rev-vdW-DF2 run on reaction Ru(acac)2(CO)2* → Ru(acac)2(CO)* + CO* on Ru(0001) precovered with 7.5 H per nm², 1.59 nm² cell, acac: acetylacetonate (remark: this method missed its lab check on clean surfaces' barriers) finished: reaction barrier measured from the adsorbed reactant = 0.19 eV, TS energy shift, covered minus clean surface, gas-referenced = 0.39 eV
optB88-vdW//rev-vdW-DF2 run on H2* → 2 H* on F-precovered Mo(321) (10.8 F/nm²), 1.11 nm² cell (remark: the same calculation in rev-vdW-DF2 missed its lab check on clean surfaces' barriers) finished: reaction barrier measured from the adsorbed reactant = 0.53 eV, activation energy of the reverse reaction from the separately adsorbed products = 0.85 eV, ETS relative to the gas-phase reactant = 0.43 eV